Simulation summary

Crystal; Symmetry; System; Theory; Remark; Result
tetragonal SnMoS₄; I4̄; -; r2SCAN; doubtful: the gap is so narrow that the bands may be inverted; hole mass (harmonic mean over directions) 0.300 m_e
cubic W₃Te; Pm3̄n; -; HSEsol+SOC; -; density of states within about 0.2 eV of the Fermi level 0.517 states/eV per atom
hexagonal Ga₃Zn₂Sr; P6/mmm; -; PET-OMat-S (machine-learned potential); -; lowest optical phonon at the zone centre (negative if imaginary) 45.09 cm⁻¹
rhombohedral PbCu₅; R32; -; SevenNet-0 (machine-learned potential); -; energy of formation 0.21 eV/atom
rhombohedral ZrMgN₂; R3̄m; (0001) biaxial strain, ε = -1%; GW (G₀W₀@r2SCAN); -; calculated smallest direct gap 2.908 eV
LaRu2Si2N; I4/mmm; -; PET-OMat-S (machine-learned potential); without LO-TO splitting; top optical phonon 959 cm-1
monoclinic InAl₂; C2/m; -; r2SCAN; -; energy of formation 0.18 eV/atom
La3Y3Bi3Te2Se; Cm; -; SOGGA; -; energy of formation -1.30 eV/atom